Simulation summary

1. ZnAlAsS (R3m): PET-OMat-S (machine-learned potential) min. optical phonon freq. at Γ (imag. as negative) 69.43 cm^-1
2. Al2ZnCu3 (#123): HISS calculated band gap 0.0 eV